Computed values

## Y5RuCu4(101) (P4/mmm), slab thickness = 10.0 Å
rev-vdW-DF2 results
work function φ: 3.61 eV

## K2ZrF6 (potassium hexafluorozirconate) (C2/c), (110) slab, slab thickness = 11.3 Å
HISS results
ionization potential: 9.54 eV

## WPd2Ag (P4/mmm)
r2SCAN+D3(BJ)-ATM results
volume: 15.4 Å³/atom

## MgBiS2Br, (100) film, thickness: approx. 13 Å, indexing: ordered cell, substitution: La for outermost Bi
HSE06 results
computed energy band gap: 2.18 eV

## Mg2Pt9Ni (P4/mmm), neutral vacant Pt site (VPt) (site 4 of 4), 48-atom cell, μi = μi(pure element)
r²SCAN results
remark: doubtful
ΔEf: 1.27 eV

## MgY3Pd4 (P4/mmm), neutral Pd-on-Mg antisite, 32-atom cell
HSE06 results
density of states within about 0.4 eV of the Fermi energy: 0.423 states/eV per atom

## RaAg2SnS4 (I222), (010) surface, 7.2 Å film
PBEsol results
ionization potential: 5.59 eV

## MgGa12 (Im-3), neutral vacant Mg site (VMg), 52-atom supercell, Mg-rich conditions
HSE06 results
remark: doubtful: it includes the strain energy of another functional's geometry
ΔEf: -0.01 eV